DFT results

1. LiPuF6 (space group R-3): r²SCAN+U energy separation between the spin-up and spin-down valence band maxima 0.85 eV, opposite-spin conduction band edge above the CBM 0.35 eV